wurtzite indium mononitride (P6₃mc, #186), (101̄0) slab, 6.1 Å thick film
functional: r2SCAN meta-GGA
E_vac − E_VBM: 5.26 eV

wurtzite aluminium antimonide, (112̄0) slab, 8.8 Å thick film
functional: TPSS
E_vac − E_VBM: 5.10 eV
expt.: AlSb (phase not stated): ionisation energy = 5.22 eV (photothreshold)

MnP-type nickel monosilicide (Pnma, #62), Ge_Si, 25% Ge doping
functional: DFT (PBEsol)
density of states within about 0.4 eV of the Fermi energy: 0.281 states/eV per atom

L12 Pd₃Fe
functional: PET-OMat-S (machine-learned potential)
volume per atom: 14.7 Å³ per atom

ordered In₀.₅Al₀.₅N (P3m1, #156), (112̄0) slab, 5.0 Å thick film
functional: DFT (PBE)
E_vac − E_VBM: 4.99 eV

rock-salt HfC (Fm-3m), (001) surface, 9.2 Å film
functional: DFT (PBEsol)
density of states within about 0.2 eV of the Fermi energy: 0.141 states/eV per atom

AlBN2 (Cm)
functional: SevenNet-l3i5 (machine-learned potential)
volume per atom: 9.2 Å³ per atom

RuS2 (Pnnm), Co substituting for Ru, 1 in 8
functional: r2SCAN meta-GGA
calculated energy gap between occupied and unoccupied states: 0.000 eV